Computed values

rhombohedral Ni4GeSi3 (R3, rhombohedral) | WC | calculated energy gap 0.00 eV
trigonal GaIn3Se4 (P3m1, trigonal), +1% uniaxial strain along [0001], other dimensions held | LDA | calculated energy gap 0.30 eV
AlB2-type TiB2 (P6/mmm), at 16 GPa | r2SCAN | calculated energy gap 0.00 eV; vs expt.: TiB2 (P6/mmm) at ambient pressure: band gap 0 eV (a metal, no gap)
rhombohedral TaAsCl (R3m, rhombohedral), at 0.5 GPa | PBE+D3(BJ) | calculated energy gap 0.00 eV
orthorhombic Al2GaP2As (Imm2, orthorhombic), +1.5% shear strain between [001] and [100] | PBE0@PBE | calculated energy gap 2.71 eV
tetragonal ZnCo6GeC2 (P4/mmm, tetragonal) | r2SCAN | calculated energy gap 0.00 eV
GaVC2 (P3m1), +4.5% uniaxial strain along [0001], other dimensions held | r2SCAN (remark: doubtful: it relaxed to a cell whose proportions differ from the given one's by over 8%) | calculated energy gap 0.00 eV
monoclinic HfO2 (P2_1/c, monoclinic), +3% biaxial strain in the (100) plane, other dimensions held | HSE06@PBE | calculated energy gap 5.86 eV; vs expt.: unstrained HfO2 (monoclinic, P21/c): band gap 5.7 eV
monoclinic Hg2Cd2SeTe3 (Cm, monoclinic), +1.12% shear strain between [100] and [010] | PBE | calculated energy gap 0.00 eV
tetragonal TiBaO3, at 4 GPa | revPBE | calculated energy gap 1.78 eV; vs expt.: TiBaO3 (P4mm) at ambient pressure: band gap 3.3 eV
monoclinic SnGeSi (C2/m, monoclinic) | PBE | calculated energy gap 0.00 eV
TiO2 (P6422) | HSE06 | calculated energy gap 5.07 eV; vs expt.: TiO2 (phase not stated): band gap 3.03 eV (0 K)
orthorhombic SnGaCuAg5 (Pmm2, orthorhombic), at 5 GPa | revPBE | calculated energy gap 0.00 eV
YInAlN3 (P4mm), at 3 GPa | revPBE (remark: doubtful: so small a gap may close between the k-points) | calculated energy gap 0.03 eV
tetragonal TiZrHfSiO8 (I-4m2, tetragonal), +1.6% biaxial strain in the (001) plane | PBE | calculated energy gap 3.66 eV
rhombohedral InGa2B3Sb6 (R3, rhombohedral), at 3 GPa | HSE06 | calculated energy gap 0.00 eV
NaCl-type LiH | HSE06@PBE | calculated energy gap 3.98 eV
TaSbO5 (Amm2) | mBJ | calculated energy gap 2.47 eV
monoclinic Zn7HgSeTe7 (Pm, monoclinic), +1% uniaxial strain along [001] | HSE06@PBE | calculated energy gap 1.26 eV
rhombohedral NaLiClBr (R3m, rhombohedral) | GW (G₀W₀@PBE) | calculated energy gap 7.00 eV
BaSrHf2O6 (P4/mmm), at 3 GPa | LDA | calculated energy gap 3.48 eV
NaAs (P212121), at 2 GPa | PBE0@PBE (remark: doubtful: the cell may not be fully relaxed) | calculated energy gap 1.77 eV
orthorhombic AlGa3N2As2 (Cmm2, orthorhombic), +2% biaxial strain in the (001) plane, other dimensions held | PBE+D3 | calculated energy gap 0.00 eV
trigonal Sn6C5Ge (P31m, trigonal) | HSE06 | calculated energy gap 0.87 eV